rev-vdW-DF2 predicts that solid B3N3H12 (SMILES [BH2-]1[NH2+][BH2-][NH2+][BH2-][NH2+]1) (molecular crystal, space group Pbcm, 4 formula units per primitive cell) has a mean B-N bond length of 1.578 Å, a shortest intermolecular B-H contact of 2.46 Å, a shortest intermolecular H-H contact of 2.01 Å and a shortest intermolecular B-B contact of 3.63 Å.